monoclinic ordered HfTe₁.₂₅S₀.₇₅ [No. 8] was studied in rVV10, where its formation energy referenced to the P3̄m1 phases of HfS₂ and HfTe₂ equals 23.21 meV per atom.